Simulation summary

crystal; symmetry; case; functional; remark; formation energy [eV]
GeSi₂O₆; C2; neutral O vacancy (site 2 of 3), pure-element reservoirs, 36-atom supercell; PBEsol; doubtful: it includes the strain energy of another functional's geometry; 5.33
galena (PbS); Fm-3m; neutral Pb vacancy, 32-atom cell, S-rich; PBEsol; -; 1.16